DFT results

[PBEsol] VPd5As [P4/mmm], Sn substituting for As, 1 in 4: density of states N(E) averaged over approximately EF ± 0.4 eV = 0.747 states/eV per atom, spin polarization P close to the Fermi level = 63.69 %, cell spin magnetic moment = 6.721 μB, maximum site-projected spin moment = 1.542 μB